According to RPBE, a 2-atom Cu cluster on Ag(111) (lowest form found, unreacted with the surface) (remark: the same calculation in r2SCAN+rVV10 missed its lab check) has a binding energy per atom against isolated adatoms (positive if bound) of 0.10 eV, an energy to detach one atom as an isolated adatom of 0.20 eV, an energy per atom relative to the bulk metal of 0.99 eV and a binding energy per atom against free atoms (positive if bound) of 2.04 eV. At the HSE06 on r2SCAN geometries level, an In atom (bonded to 6 O; 2.64 Å from the defect) at interstitial H (charge +1; as a hydroxyl; nearest metals Zn at 2.5 Å, Zn at 2.6 Å, In at 2.6 Å, In at 2.6 Å and Zn at 2.8 Å) in amorphous ternary oxide containing indium and zinc in a mole ratio of 1 to 2 (remark: such values missed their lab check, which had only other elements; a learned potential made the glass) shows a quadrupole coupling C_Q of ¹¹⁵In of -90 MHz. According to rev-vdW-DF2, CHCHCHC(ads) on O-precovered Ru(0001) with an O areal density of 9.8 × 10^14 cm⁻² (simulation cell of 1.02 nm² in the surface plane) has a net Bader charge on the adsorbate of -0.48 e, a work function change on adsorption of -0.76 eV and a highest harmonic wavenumber of the adsorbate of 3080 cm-1. According to CCSD(T)//ωB97X-D3(BJ), the gas-phase dissociative electron attachment e⁻ + Ta(O)Me → TaO + CH3⁻ (remark: not checked against measurements) has a thermochemical threshold energy at 0 K of 2.43 eV. At the scalar-relativistic PBE0 level, an isolated pair of neutral Hf and Pb atoms (lowest electronic state found, relative to the separate atoms) (remark: not checked against measurements; lacks spin-orbit coupling, which matters here) shows an interaction energy (1.2 Å apart) of 141.8 eV, an interaction energy (1.3 Å apart) of 94.34 eV, an interaction energy (1.4 Å apart) of 62.94 eV, an interaction energy (1.5 Å apart) of 42.03 eV, an interaction energy (1.6 Å apart) of 27.72 eV and an interaction energy (1.8 Å apart) of 11.28 eV. According to RPBE//rev-vdW-DF2, CH3CH* → CH3C* + H* on Co(0001) (remark: not checked against measurements) has a reaction energy (each species adsorbed separately) of -0.54 eV. At the PBEsol ΔSCF on r2SCAN+rVV10 geometries level, an F atom (bonded to 2 W of the surface; one of 2 alike) of reacted hexafluorobutadiene (split into 3 × F (on W) and C4F3 (on W)) on bare W(110) (coverage 0.88 per nm²) (remark: its lab check passed, but had no case like this; other products may be lower) shows a core-level F 1s binding energy (from the Fermi level, calibrated to one measured line) of 684.29 eV. At the optB88-vdW//rev-vdW-DF2 level, CCHCHO on Cu(111) (remark: the same calculation in rev-vdW-DF2 missed its lab check) shows a formation energy (against CH4(g), H2O(g) and H2(g)) of 4.98 eV. According to RPBE-D3//r2SCAN+rVV10, hexafluorobutadiene adsorbed on Si(110), with one H on each top Si atom (adsorbed as the whole molecule, 0.80 per square nanometre) (remark: not checked against measurements) has an adsorption energy (negative if bound) of -0.23 eV. At the HSEsol level, a F interstitial defect in c-In2O3 (ground-state structure at each charge state q) (remark: the same atoms are lower as another defect; the supercell may bias an open shell's anisotropy; not checked against measurements) shows a slope of the formation energy with tensile biaxial strain in the (001) plane (charge +1, Fermi level at the valence band top, minimum over orientations) of -184 meV/%, a slope of the formation energy with tensile biaxial strain in the (001) plane (charge +1, Fermi level at the valence band top, maximum over orientations) of -15 meV/%, a slope of the formation energy with tensile strain under uniaxial stress along [110] (charge +1, Fermi level at the valence band top, minimum over orientations) of -78 meV/% and a slope of the formation energy with tensile strain under uniaxial stress along [110] (charge +1, Fermi level at the valence band top, maximum over orientations) of 9 meV/%. According to optB88-vdW//rev-vdW-DF2, CH4 adsorbed on the Al-terminated θ-CuAl2(001) surface (remark: the same calculation in rev-vdW-DF2 missed its lab check on binding energies) has a harmonic free energy of adsorption at 10 Pa (200 °C) of 0.63 eV, a harmonic free energy of adsorption at 10 Pa (300 °C) of 0.78 eV and a harmonic free energy of adsorption at 10 Pa (400 °C) of 0.92 eV. At the LAK on r2SCAN geometries level, an O atom (of a hydroxyl; neighbours Ga at 1.90 Å (which has 4 O), Zn at 1.99 Å (4 O), Zn at 2.19 Å (4 O); H at 1.005 Å; 1.01 Å from the defect) at interstitial H (charge -1; as a hydroxyl; nearest metals Ga at 2.4 Å, Zn at 2.4 Å, Ga at 2.7 Å, Ga at 2.9 Å and Ga at 2.9 Å) in amorphous Ga-Zn oxide (Ga:Zn = 2:1) (remark: such values missed their lab check; a learned potential made the glass; metals trap two of the electrons, and in HSE06 such forms are almost never as stable as charge +1; includes a lasting rearrangement of the glass) shows a quadrupole coupling C_Q of ¹⁷O of -4.34 MHz and a field-gradient asymmetry η of 0.78. At the r2SCAN+rVV10 level, an isolated slab with 6 metal-atom layers built from bulk ferroelectric Pca21 ZrO2 in the (011) orientation (polar c axis, 1 O²⁻ moved from the negative face to the positive face per 1×2 surface supercell of 76 Å²) (remark: not checked against measurements) shows a mean cation Bader charge in cation layer 1 (counted from the polarization's positive face) of 2.60 e, a mean cation Bader charge in cation layer 2 (counted from the polarization's positive face) of 2.66 e, a mean cation Bader charge in cation layer 3 (counted from the polarization's positive face) of 2.68 e, a mean cation Bader charge in cation layer 4 (counted from the polarization's positive face) of 2.67 e, a mean cation Bader charge in cation layer 5 (counted from the polarization's positive face) of 2.67 e and a mean cation Bader charge in cation layer 6 (counted from the polarization's positive face) of 2.60 e. At the HSE level, Co on the Zn site in wurtzite ZnO [P63mc, no. 186] (charge 0, spin 3/2, about C3v symmetry, nucleus: Co with 4 O at 1.97 to 1.99 Å, part of the defect and with the most spin) (remark: transition-metal guests' couplings missed their lab check; the orbital term is left out, and may be large) shows an isotropic ⁵⁹Co hyperfine coupling a of -146 MHz and an axial ⁵⁹Co hyperfine coupling b (A∥ = a + 2b) of -3.30 MHz. At the ωB97M-V//ωB97X-D3(BJ) level, the gas-phase dissociative ionization e⁻ + ZnMe2(NCMe) → ZnMe(NCMe)⁺ + CH3 + 2 e⁻ (NCMe: acetonitrile) (remark: not checked against measurements) shows a thermochemical threshold energy at 0 K of 7.94 eV. According to r2SCAN+rVV10, the reaction Si-C + NH3 → Si-NH2 + H-C of one molecule with one Si-C bond in hybrid organosilica glass (SiCOH) with CH2 substituted for one in four bridging oxygens (simulation cell Si32C16O48H32) (at one 1.84 Å bond picked for a low product, with the attacked Si bonded to 3 O and 1 C, and the leaving C to 2 H and 2 Si at angles of 106°, 111° and 117° to the bond, at the transition state) (remark: the glass is a bond-switching model) has an imaginary wavenumber with the rest of the glass held still of 712 cm-1, a distance from the attacked Si to the leaving C of 2.69 Å, a distance from the attacked Si to the molecule's N of 1.83 Å, a distance from the molecule's N to the transferred H of 1.11 Å and a distance from the leaving C to the transferred H of 1.68 Å. At the r2SCAN ΔSCF on r2SCAN+rVV10 geometries level, an F atom (bonded to Ta of the surface; one of 4 alike) of reacted SF6 (split into F2S (on Ta) and 4 × F (on Ta)) on structurally distorted (100)-oriented cubic TaN with a bare surface (θ = 0.65 nm⁻²) (remark: its lab check passed, but had no case like this; the thin slab distorts; the surface is metastable, as it has a lower form; the slab is probably too thin, so it may be 0.4 eV off; other products may be lower) shows a core-level F 1s binding energy (from the Fermi level, calibrated to one measured line) of 684.21 eV. According to transition-state theory with Eckart tunneling on PW6B95-D3(BJ)//ωB97X-D3(BJ), the gas-phase reaction Si(CH3)3(N(CH3)2) + Si(NH2)(OSiH3)3 → Si(CH3)3(NHSi(OSiH3)3) + HN(CH3)2 (second reactant: a molecular model of an amino group on oxide; surface modeled: silicon oxynitride) (remark: not checked against measurements) has a log10 of the rate constant in cm³ molecule⁻¹ s⁻¹ (100 °C, high-pressure limit) of -32.3, a log10 of the rate constant in cm³ molecule⁻¹ s⁻¹ (200 °C, high-pressure limit) of -29.3, a log10 of the rate constant in cm³ molecule⁻¹ s⁻¹ (300 °C, high-pressure limit) of -27.3 and a log10 of the rate constant in cm³ molecule⁻¹ s⁻¹ (400 °C, high-pressure limit) of -25.9. At the ωB97X-D3(BJ) level, gaseous Ge(O)H2⁺ (doublet, cation of: dihydridooxogermanium) (remark: the ion is at best metastable) shows a Ge-O distance of 1.725 Å, a Ge-H distance (center to ligand) of 1.515 Å, a H-Ge-H angle of 132 degrees and a H-Ge-O angle of 114 degrees. According to rev-vdW-DF2, the reaction CCHCHCHC* → CHCHCHC* + C* on Si-terminated hexagonal MoSi2(10-11) (remark: not checked against measurements) has a reaction energy (each species adsorbed separately) of 0.16 eV. At the rev-vdW-DF2 level, Ti(NH3)Br4 on N/Ti-terminated TiN(100) (remark: this method missed its lab check) shows a formation energy (against Ti(s), HBr(g), NH3(g) and H2(g)) of -9.56 eV. According to LDA, polar orthorhombic ZrO2 (space group 29) with a cation-site Si fraction of 6.25% ((001) film, -2% biaxial strain, Zr30Si2O64 SQS cell, homogeneous polarization switching via Pbcm with O crossing the cation planes) (remark: the same calculation in r2SCAN+rVV10 missed its lab check; real films switch at far lower fields) has an intrinsic coercive field from the path's steepest slope (forward) of 15.9 MV/cm and an intrinsic coercive field from the path's steepest slope (backward) of 15.5 MV/cm. At the r²SCAN level, a freestanding 0.22-nm-thick (111)-oriented thin film of Ir [Fm-3m, no. 225] (1 monolayer, 300 K, transport along [1-21]) (remark: not checked against measurements; the relaxation wasn't fully converged; magnetic here, unlike the bulk, perhaps spuriously) shows a ballistic conductance per width (Fermi level shifted by -0.2 eV) of 8.58 G₀/nm, a ballistic conductance per width (Fermi level shifted by -0.1 eV) of 8.66 G₀/nm, a ballistic conductance per width (Fermi level shifted by +0.1 eV) of 8.81 G₀/nm and a ballistic conductance per width (Fermi level shifted by +0.2 eV) of 8.71 G₀/nm. At the r2SCAN ΔSCF on r2SCAN+rVV10 geometries level, a Si atom (in C2H6ClSi; bonded to 2 C and Cl, and to O of the surface) of the adsorbed product of the step O-H* + SiMe3Cl → O-SiMe2Cl* + CH4 on SiO2(101) (α-cristobalite, single SiOH: 4.9 nm⁻²) (θ = 0.61 nm⁻²) (remark: not checked against measurements; the product may have lower forms) shows a core-level Si 2p3/2 binding-energy shift (relative to Si bonded to 3 C and Cl in gaseous SiMe3Cl) of 0.91 eV, an initial-state part of the Si 2p3/2 shift (relative to Si bonded to 3 C and Cl in gaseous SiMe3Cl) of 1.39 eV and a final-state (screening) part of the Si 2p3/2 shift (relative to Si bonded to 3 C and Cl in gaseous SiMe3Cl) of -0.48 eV. According to B2GP-PLYP-D3(BJ)//ωB97X-D3(BJ), the WF⁺ + F + 2e⁻ channel in electron ionization of gaseous WF2 (remark: not checked against measurements; a ground state's spin is unsure) has a thermochemical threshold energy at 0 K of 14.47 eV. At the r²SCAN level, wurtzite-type AlN with zinc substituted on 8.33% and silicon on 8.33% of the cation sites ((0001) film, +3% biaxial strain, one Al40Zn4Si4N48 SQS, single-domain) (remark: not checked against measurements) shows a piezoelectric constant e33 of 1.96 C/m², a piezoelectric constant e31 of -0.36 C/m², a piezoelectric constant e15 of -0.10 C/m² and a piezoelectric constant e31,f of a clamped film of -1.03 C/m². According to r2SCAN+rVV10, the reaction MoOCl4 → MoOCl3* + Cl* at a full inhibitor layer of bis(dimethylamino)dimethylsilane (bound by SiMe2(NMe2)2 → SiC6H17N2* + ½ H2; 2.0 per nm²), less one molecule per cell, on clean Mo(110) surface (lateral cell area: 1.54 nm²) (remark: not checked against measurements) has a transition-state energy (relative to the separated reactants) of -6.58 eV and an activation barrier (from the adsorbed state) of 0.04 eV. According to transition-state theory on optB88-vdW//r2SCAN+rVV10, tricarbonyl(trimethylenemethane)ruthenium adsorbed on a full inhibitor layer of butylphosphonic acid (bound by BuPO3H2 + OH* → PC4H10O3* + H2O; 3.3 per nm²) on amorphous HfO2 with 6.7 OH/nm² (1.19 nm² surface unit cell, gas-phase pressure of 10 Pa) (remark: not checked against measurements; one patch of a glass that a learned potential made; with estimated vibrations) has a log10 of the equilibrium fractional coverage by the intact molecule, ignoring reactions (250 °C) of -7.1. At the RPBE on r2SCAN+rVV10 geometries level, a ferroelectric Pca2_1 Hf0.5Zr0.5O2(001) film sandwiched between Ti-terminated TiN(111) electrodes under short-circuit conditions (ordered alloy, 6 cation layers thick, TiN (NaCl structure) strained to the film's in-plane lattice, single-domain state, abrupt interfaces, polarization zero at cubic fluorite) (remark: the same calculation in HSE06 missed its lab check; the film is so thin that its interfaces distort its middle; the film became distorted at an interface) shows an electron barrier (interface that the polarization points away from) of 0.69 eV, an electron barrier (interface that the polarization points toward) of 0.38 eV, a hole barrier (interface that the polarization points away from) of 3.37 eV and a hole barrier (interface that the polarization points toward) of 3.69 eV. At the rev-vdW-DF2 level, CH3CH2CHC adsorbed on Si-terminated CoSi2(111) shows a net Bader charge on the adsorbate of -0.87 e, a work function change on adsorption (one adsorbate per 1.12 nm²) of -0.41 eV and a highest harmonic wavenumber of the adsorbate of 3011 cm-1. At the scalar-relativistic Hartree-Fock level, the isolated neutral Na–Fe diatomic system (lowest potential curve found, separated-atom asymptote set to zero) (remark: not checked against measurements) shows an interaction energy (0.45 Å apart) of 789.4 eV, an interaction energy (0.5 Å apart) of 573.4 eV, an interaction energy (0.6 Å apart) of 328.6 eV, an interaction energy (0.7 Å apart) of 205.7 eV, an interaction energy (0.8 Å apart) of 134.8 eV and an interaction energy (0.9 Å apart) of 88.42 eV. According to a collision-limit estimate on ωB97M-V//PBE0-D3(BJ), the gas-phase reaction SnH3I → SnH2I + H (remark: not checked against measurements) has a log10 of an upper bound on the high-pressure rate constant in s⁻¹ (200 °C) of -16.5, a log10 of an upper bound on the high-pressure rate constant in s⁻¹ (300 °C) of -10.6 and a log10 of an upper bound on the high-pressure rate constant in s⁻¹ (400 °C) of -6.5.